DFT results

Ce2Li2O2TeS (Imma) by DFT-r2SCAN => net moment 0.25 μB per atom
CsVAs₂O₇ (C2), +4.5% biaxial strain in the (010) plane, other dimensions held by vdW-DF-cx => net moment 0.18 μB per atom
Cd₄MnS₄Se (I-4), spins alternating (101) planes by DFT-HSE06 => net moment 0.00 μB per atom
SnV₂S₅Te (P3m1), +0.5% biaxial strain in the (0001) plane by DFT-r2SCAN => net moment 0.22 μB per atom
RuNiCo6 (Pmm2) by BEEF-vdW => net moment 1.26 μB per atom
EuSrTi₂O₆ (I-42m), +1.5% biaxial strain in the (001) plane by DFT (LDA) => net moment 0.68 μB per atom
Ca3CoO (Pm-3m), spins parallel by DFT-r2SCAN => net moment 0.15 μB per atom
Mn₃Fe₂Ni (P3m1) by DFT-r2SCAN => net moment 2.95 μB per atom